First-principles data

With PET-OMat-S (machine-learned potential), we obtain for the (11-20) facet of Mg3STe2 (P-3m1) (10.0 Å thick film) a surface energy γ of 0.5 J/m^2.

With optB88-vdW, we obtain for the (0 0 1) facet of ε-SnAg3 (10.5 Å thick film) a work function Φ of 4.4 eV.

Calculations on a N_O center in In2CO (R3m) (1 out of 7) with r2SCAN yield an electronic DOS in a window of about ±0.4 eV centered on the Fermi energy of 0.161 states/eV per atom.

Calculations on the (11-20) surface of FePtNi2 (P-6m2) (3.9 Å film) with PBE yield a net magnetization of 1.2 μ_B/atom.

Calculations on an As_O center (site 3 of 3) in Mn2Na14O9 (P-3) (1 out of 9) with PBEsol yield a ΔE_sub of 3.9 eV.

Calculations on GeSiS2O2 (C2) with MACE-MPA-0 (machine-learned potential) yield a Hill shear modulus of 21.99 GPa, a Young's modulus (Voigt–Reuss–Hill average) of 54.70 GPa, a largest normal-mode wavenumber at the simulation cell's Brillouin-zone center of 814.0 cm-1, a Poisson's ratio ν_H in the Hill approximation of 0.244, a v_L (polycrystal) of 4.793 km s⁻¹ and a v_t (polycrystal) of 2.790 km s⁻¹.

With PBE+D3(BJ), we obtain for an ultrathin sheet of PtPI (P3m1) (1 layer thick) an enthalpy of formation of 0.0 eV/atom.

Calculations on a Bi_Se center in WSSe (P-6m2) (1 out of 8) with LDA (remark: doubtful) yield a cell spin magnetic moment of 0.335 μB and a largest local spin magnetic moment μ_spin of 0.071 μB.